According to v2-sregTM, Cu2Al5 (I4/mmm) (-0.75% (100) biaxial strain) has a theoretical band gap of 0.00 eV.
According to r²SCAN, Mn6BGe2 (P-62m) has a theoretical band gap of 0.00 eV.